Calculated properties

| formula | symmetry | case | functional | remark | result |
|---|---|---|---|---|---|
| Ga3AlP4 | P-43m | interstitial W, an ordered alloy, in the growth that favours it most, with chemical potentials relative to the elements of 0 eV for W | r2SCAN with HSE06 band edges | a lower state may be missing; the defect may not keep this charge in a larger cell; an unsure finite-size correction; not checked against measurements | formation energy E_f of the defect with charge +4 for a Fermi level at the top of the valence band 3.95 eV |
| cubic ordered InAs0.25P0.75 | P-43m | interstitial K atom, an ordered alloy, in the growth that favours it most, with chemical potentials relative to the elements of -0.99 eV for K | r2SCAN+rVV10 with HSE06 band edges + a hydrogenic model with r2SCAN's band mass | a lower state may be missing; not checked against measurements | formation energy E_f of the defect with charge 0 for a Fermi level at the top of the valence band 2.61 eV |
| wurtzite CdS | P63mc | interstitial Pd, in the growth that favours it most, with chemical potentials relative to the elements of -0.16 eV for Pd | r2SCAN+rVV10 with HSE06 band edges | a lower state may be missing; the defect may not keep this charge in a larger cell; an unsure finite-size correction; not checked against measurements | formation energy E_f of the defect with charge +4 for a Fermi level at the top of the valence band 1.26 eV; formation energy E_f of the defect with charge +3 for a Fermi level at the top of the valence band 0.64 eV |
| monoclinic BiSbTe3 | P2/m | Ga on the Bi site, an ordered alloy, in the growth that favours it most, with chemical potentials relative to the elements of -0.62 eV for Ga and -0.34 eV for Bi | r2SCAN+rVV10 with HSE06 band edges | an unsure finite-size correction; a lower state may be missing; not checked against measurements | formation energy E_f of the defect with charge -1 for a Fermi level at the top of the valence band 0.99 eV; formation energy E_f of the defect with charge -2 for a Fermi level at the top of the valence band 1.41 eV |
| cubic ordered In0.25Al0.75P | P-43m | Ag on the In site, an ordered alloy, in the growth that favours it most, with chemical potentials relative to the elements of 0 eV for Ag and -0.68 eV for In | r2SCAN with HSE06 band edges | the defect may not keep this charge in a larger cell; not checked against measurements | formation energy E_f of the defect with charge +2 for a Fermi level at the top of the valence band 2.52 eV |
| α-Bi2Se3 | - | Au on the Bi site, in the growth that favours it most, with chemical potentials relative to the elements of -0.18 eV for Au and -1.09 eV for Bi | r2SCAN+rVV10 with HSE06 band edges | not checked against measurements | formation energy E_f of the defect with charge +4 for a Fermi level at the top of the valence band 1.44 eV; formation energy E_f of the defect with charge +2 for a Fermi level at the top of the valence band 0.74 eV; formation energy E_f of the defect with charge +1 for a Fermi level at the top of the valence band 1.13 eV; formation energy E_f of the defect with charge 0 for a Fermi level at the top of the valence band 1.18 eV; formation energy E_f of the defect with charge -1 for a Fermi level at the top of the valence band 1.64 eV; formation energy E_f of the defect with charge -2 for a Fermi level at the top of the valence band 1.71 eV |
| ZrSiO4 | I41/amd | Ta on Si's site, in the growth that favours it most, with chemical potentials relative to the elements of -0.46 eV for Ta and -1.02 eV for Si | r2SCAN with HSE06 band edges | not converged with the cell's size; the defect may not keep this charge in a larger cell; an unsure finite-size correction; not checked against measurements | formation energy E_f of the defect with charge -4 for a Fermi level at the top of the valence band 27.30 eV; formation energy E_f of the defect with charge -5 for a Fermi level at the top of the valence band 34.05 eV |
| rhombohedral Bi3SbTe6 | R-3m | interstitial Pt atom, an ordered alloy, in the growth that favours it most, with chemical potentials relative to the elements of -1.14 eV for Pt | r2SCAN+rVV10 with HSE06 band edges | a lower state may be missing; the defect may not keep this charge in a larger cell; not checked against measurements | formation energy E_f of the defect with charge +3 for a Fermi level at the top of the valence band 1.95 eV |
| monoclinic ordered Sc0.125Al0.875N | Cm | B on the N site, an ordered alloy, on the 2a site with 4 Al neighbours at a mean 1.94 Å, with the pure elements as reservoirs | DFT-HSE06 | not checked against measurements | formation energy E_f of the defect with charge +5 for a Fermi level at the top of the valence band -1.63 eV; formation energy E_f of the defect with charge +4 for a Fermi level at the top of the valence band -0.64 eV |
| BN | F-43m | Ag on B's site, in the growth that favours it most, with chemical potentials relative to the elements of 0 eV for Ag and -1.6 eV for B | r2SCAN with HSE06 band edges | not converged with the cell's size; not checked against measurements | formation energy E_f of the defect with charge -2 for a Fermi level at the top of the valence band 18.89 eV |
| luzonite Ga3AlAs4 | P-43m | Be on Al's site, an ordered alloy, in the growth that favours it most, with chemical potentials relative to the elements of -0.1 eV for Be and -0.94 eV for Al | r2SCAN with HSE06 band edges | not checked against measurements | formation energy E_f of the defect with charge -1 for a Fermi level at the top of the valence band 0.63 eV; defect formation enthalpy with the Fermi energy at midgap -0.21 eV |
| tellurobismuthite (Bi2Te3) | - | Se on the Te site, on the 3a site with 6 Bi neighbours at a mean 3.27 Å, in the growth that favours it most, with chemical potentials relative to the elements of -0.82 eV for Se and -0.45 eV for Te | r2SCAN+rVV10 with HSE06 band edges | not checked against measurements | formation energy E_f of the defect with charge 0 for a Fermi level at the top of the valence band 0.11 eV; defect formation enthalpy with the Fermi energy at midgap 0.11 eV |
| YAG (Y3Al5O12) | - | Pd on the Al site, on the 16a site with 6 O neighbours at a mean 1.92 Å, with the pure elements as reservoirs | DFT-HSE06 | a hybrid suits this metal reservoir poorly; not checked against measurements | formation energy E_f of the defect with charge -3 for a Fermi level at the top of the valence band 21.96 eV |
| Aurivillius-phase SrBi2Ta2O9 | Cmc21 | Na on Sr's site, in the growth that favours it most, with chemical potentials relative to the elements of -2.58 eV for Na and -6.09 eV for Sr | r2SCAN with HSE06 band edges | not checked against measurements | formation energy E_f of the defect with charge +1 for a Fermi level at the top of the valence band 1.06 eV; formation energy E_f of the defect with charge -1 for a Fermi level at the top of the valence band 2.13 eV; defect formation enthalpy with the Fermi energy at midgap 0.25 eV |
| cubic GaP | - | interstitial Ar atom, in the growth that favours it most, with chemical potentials relative to the elements of 0 eV for Ar | r2SCAN with HSE06 band edges | a lower state may be missing; not checked against measurements | formation energy E_f of the defect with charge +2 for a Fermi level at the top of the valence band 4.55 eV; formation energy E_f of the defect with charge +1 for a Fermi level at the top of the valence band 5.83 eV; formation energy E_f of the defect with charge 0 for a Fermi level at the top of the valence band 5.90 eV; defect formation enthalpy with the Fermi energy at midgap 5.90 eV |
| alpha-GeSe | Pnma | interstitial Mn, in the growth that favours it most, with chemical potentials relative to the elements of -1.54 eV for Mn | r2SCAN+rVV10 with HSE06 band edges | a lower state may be missing; not checked against measurements | formation energy E_f of the defect with charge +3 for a Fermi level at the top of the valence band 1.15 eV; formation energy E_f of the defect with charge +2 for a Fermi level at the top of the valence band 0.98 eV; formation energy E_f of the defect with charge +1 for a Fermi level at the top of the valence band 1.71 eV; formation energy E_f of the defect with charge 0 for a Fermi level at the top of the valence band 2.41 eV; formation energy E_f of the defect with charge -2 for a Fermi level at the top of the valence band 5.23 eV; formation energy E_f of the defect with charge -3 for a Fermi level at the top of the valence band 7.08 eV |
| rhombohedral LaAlO3 | - | Si on the O site, in the growth that favours it most, with chemical potentials relative to the elements of -0.15 eV for Si and -5.33 eV for O | r2SCAN with HSE06 band edges | not converged with the cell's size; not checked against measurements | formation energy E_f of the defect with charge -2 for a Fermi level at the top of the valence band 15.76 eV |
| cubic ordered Mg0.75Cd0.25Te | P-43m | Sn on the Te site, an ordered alloy, in the growth that favours it most, with chemical potentials relative to the elements of 0 eV for Sn and -1.03 eV for Te | r2SCAN+rVV10 with HSE06 band edges | not checked against measurements | formation energy E_f of the defect with charge +3 for a Fermi level at the top of the valence band 0.67 eV; formation energy E_f of the defect with charge +2 for a Fermi level at the top of the valence band 0.74 eV; formation energy E_f of the defect with charge +1 for a Fermi level at the top of the valence band 1.81 eV; formation energy E_f of the defect with charge 0 for a Fermi level at the top of the valence band 2.60 eV; formation energy E_f of the defect with charge -1 for a Fermi level at the top of the valence band 4.33 eV; formation energy E_f of the defect with charge -2 for a Fermi level at the top of the valence band 6.79 eV |
| rock-salt PbSe | - | C on the Se site, in the growth that favours it most, with chemical potentials relative to the elements of 0 eV for C and -1.33 eV for Se | r2SCAN+rVV10 with HSE06 band edges | not checked against measurements | formation energy E_f of the defect with charge -2 for a Fermi level at the top of the valence band 4.86 eV; defect formation enthalpy with the Fermi energy at midgap 4.14 eV |
| HfZrO4 | Cmmm | Mn on Zr's site, in the growth that favours it most, with chemical potentials relative to the elements of -4 eV for Mn and -9.04 eV for Zr | r2SCAN with HSE06 band edges | the host itself is unstable; the chemical potentials are unsure; not checked against measurements | formation energy E_f of the defect with charge +2 for a Fermi level at the top of the valence band 0.50 eV; formation energy E_f of the defect with charge +1 for a Fermi level at the top of the valence band 0.89 eV; formation energy E_f of the defect with charge 0 for a Fermi level at the top of the valence band 0.84 eV; formation energy E_f of the defect with charge -1 for a Fermi level at the top of the valence band 3.19 eV; formation energy E_f of the defect with charge -2 for a Fermi level at the top of the valence band 6.15 eV; defect formation enthalpy with the Fermi energy at midgap 0.54 eV |
| cubic ordered In0.75Al0.25As | P-43m | Pd on the In site, an ordered alloy, in the growth that favours it most, with chemical potentials relative to the elements of -0.78 eV for Pd and -0.57 eV for In | r2SCAN+rVV10 with HSE06 band edges | not converged with the cell's size; not checked against measurements | formation energy E_f of the defect with charge +2 for a Fermi level at the top of the valence band 2.23 eV |
| ceria (CeO2) | Fm-3m | Ni on the Ce site, in the growth that favours it most, with chemical potentials relative to the elements of -1.31 eV for Ni and -8.97 eV for Ce | r2SCAN with HSE06 band edges | an unsure finite-size correction; not checked against measurements | formation energy E_f of the defect with charge +6 for a Fermi level at the top of the valence band -2.37 eV |
| B-Ta2O5 | C2/c | Pt on the Ta site, in the growth that favours it most, with chemical potentials relative to the elements of 0 eV for Pt and -8.07 eV for Ta | r2SCAN with HSE06 band edges | an unsure finite-size correction; not checked against measurements | formation energy E_f of the defect with charge -5 for a Fermi level at the top of the valence band 19.82 eV |
| triclinic ordered GeSe0.25S0.75 | P-1 | Sb on the Se site, an ordered alloy, in the growth that favours it most, with chemical potentials relative to the elements of 0 eV for Sb and -0.48 eV for Se | r2SCAN+rVV10 with HSE06 band edges | the defect may not keep this charge in a larger cell; not checked against measurements | formation energy E_f of the defect with charge +2 for a Fermi level at the top of the valence band 1.41 eV |